## ordered Al0.75In0.25P0.5Sb0.5 in Cm
OFR2 results
ΔH_mix relative to Al2PSb (Cm) and In2PSb (Cm): 14.75 meV/atom